First-principles data

Q: What does HSE06 hybrid DFT give for Tl substituting for K in RbKAlF5 (Pmmm) (1 in 4)?
A: The calculated maximum bandgap in the neighbourhood of the Fermi energy is 6.710 eV and the calculated HOMO-LUMO gap is 6.710 eV.

Q: What does PET-OMat-S (machine-learned potential) give for Sr₂Ca₂MgCdP₄ (Cm)?
A: The polycrystalline transverse sound velocity is 2.936 km s⁻¹ and the Debye temperature from elastic constants is 330.0 K.